{"formula": "monoclinic HfO2", "sg": "P21/c", "case": "In on Hf's site next to interstitial H, charge -1, spin 1/2, about C1 symmetry, nucleus: Hf with 7 O at 2.05 to 2.23 Å, 3.35 Å from the atom with the most spin", "xc": "HSE06", "remark": "this charge is never the stable one", "spin-up minus spin-down electron count in the atom's Voronoi cell [electrons]": 0.031, "site-projected net spin of s character (PAW sphere) [electrons]": 0.001, "integrated d spin density inside the atomic PAW sphere [electrons]": 0.030}
{"formula": "4H-SiC", "sg": "#186", "case": "vanadium substitutional on silicon next to a fluorine interstitial defect, 4H polytype, charge -2, spin 1, on the hexagonal site of Si, about Cs symmetry, nucleus: Si with 4 C at 1.84 to 1.89 Å, 3.08 Å from the atom with the most spin, mean of 3 alike", "xc": "r²SCAN on HSE06 geometries", "spin-up minus spin-down electron count in the atom's Voronoi cell [electrons]": 0.013}